Computed values

PBEsol run on In1 Mg1 Pt1 (F-43m, cubic) (remark: without LO-TO splitting) finished: highest phonon wavenumber at q = 0 (without LO–TO splitting) = 234 cm^-1